Compound & System & Method & Remark & Initial-state O 1s binding-energy shift (relative to its element's mean in the defect-free film) [eV] & Initial-state O 1s binding-energy shift (relative to the same atom without the defect) [eV] \\
\hline
a-InGaZnO$_4$ (cooling rate 270 K/ps) & O atom (bonded to 2 In, 1 Ga and 1 Zn; 2.93 Å from the defect) at an O vacancy holding one H (charge -1; as H on metal; the missing O was bonded to 2 In and 2 Zn; nearest metals Zn at 1.8 Å, In at 2.1 Å, Zn at 2.1 Å, In at 2.4 Å and Ga at 3.3 Å) & r²SCAN & not checked against measurements; a learned potential made the glass; it may ionize in a larger cell; metals trap two of the electrons, and in HSE06 such forms are almost never as stable as charge +1; without the cell's charged background, about 0.2 eV higher per unit of positive charge; with the core hole its sign may differ & -0.04 & 0.07 \\